{"compound": "bare TiN(100)", "system": "ordered monolayer of the phosphonic acid C18H39O3P (R-PO(OH)2 → RPO3* + H2, R = octadecyl), 3.2 molecules per nm², 2 per cell", "method": "r²SCAN+rVV10 on rev-vdW-DF2 geometries", "remark": "not checked against measurements", "per-molecule reaction energy ΔEr (from the uncoated surface and gaseous reactant, ΔEr < 0 favorable) [eV]": -4.82, "work function of the bare surface [eV]": 2.79}